We ran r2SCAN on amorphous indium hafnium oxide (In:Hf = 5:1 in atomic ratio) with interstitial hydrogen (q = -1, hydroxyl site: O coordinated by In (2.11 Å), In (2.22 Å), In (2.36 Å), next O 1.72 Å away from H) (remark: a learned potential made the glass; this method's wavenumbers just missed their lab check) and found that its harmonic O–H stretch wavenumber is 3018 cm⁻¹, its O–H bond length is 1.001 Å and its Bader charge on H is 0.61 e.